Calculated properties

Q: What does r²SCAN+rVV10 give for Rb2SnI2Cl2 (#139)?
A: The hole eff. mass (ab plane) is 0.16 m0.

Q: What does r2SCAN meta-GGA give for Zr2NiRuSb2 (#122)?
A: The hole eff. mass (ab plane) is 0.77 m0 and the m_h* along c is 0.73 m0.

Task: estimate the r2SCAN meta-GGA result for Mg2InTaN4 (I-42m).
Answer: hole eff. mass (ab plane) 1.3 m0 and m_h* along c 39 m0

Task: estimate the r2SCAN meta-GGA result for NaLiTcO4 (Cmcm).
Answer: hole effective mass along the a axis 7.6 m0

Task: estimate the r2SCAN meta-GGA result for NH4LiBeF4 (#33).
Answer: hole effective mass along the a axis 7.6 m0

Task: estimate the r2SCAN meta-GGA result for Cs2TeF6 (#186).
Answer: hole eff. mass (ab plane) 11 m0 and m_h* along c 12 m0

Q: What does r²SCAN+rVV10 give for Cs4La3ErS8 (#166)?
A: The hole eff. mass (ab plane) is 1.2 m0 and the m_h* along c is 2.9 m0.

Task: estimate the r²SCAN+rVV10 result for Rb3LaSm2Te6 (#12).
Answer: effective hole mass parallel to b 0.45 m0, hole effective mass along the a axis 0.45 m0 and out-of-plane hole effective mass (⊥ ab) 2.5 m0

Q: What does r²SCAN+rVV10 give for BaAsSe3 (P21/c)?
A: The hole effective mass m_h* at 19° from the (001) normal is 1.0 m0, the hole eff. mass (19° from a) is 1.9 m0 and the effective hole mass parallel to b is 4.1 m0.

Task: estimate the r2SCAN meta-GGA result for Ac2MgSnO6 (#14).
Answer: hole effective mass along a direction 26° from [101] 1.6 m0, effective hole mass parallel to b 1.7 m0 and hole effective mass along a direction 9° from [10−1] 3.1 m0

Q: What does r2SCAN meta-GGA give for AuIrS2 (#15)?
A: The m_h* (4° from c) is 0.23 m0, the effective hole mass parallel to b is 2.4 m0 and the m* of holes at 4° from the normal to (100) is 4.3 m0.

Q: What does r²SCAN+rVV10 give for K3Na3MgCl8 (#166)?
A: The hole eff. mass (ab plane) is 4.7 m0 and the m_h* along c is 9.4 m0.